First-principles data

At the r²SCAN+rVV10 level, altaite (PbTe) (elements: metals) shows a formation energy of the most stable exchange antisite pair of 2.87 eV.

At the r²SCAN+rVV10 level, BiF5 (I4/m, #87) shows a ΔEf of -1.98 eV/atom.

At the r²SCANh level, Sc3AgN (I4/mcm) shows a magnetic moment of 0.00 μB/atom.

According to the study of a defect (r²SCAN, against HSE06's band edges), an interstitial Ag atom in GaIn3O6 (Ia-3, #206) has an E_form (mid-gap Fermi level, growth conditions favoring the defect) of 2.15 eV and a formation energy of the interstitial with the Fermi level at midgap, referenced to the pure element of 2.15 eV.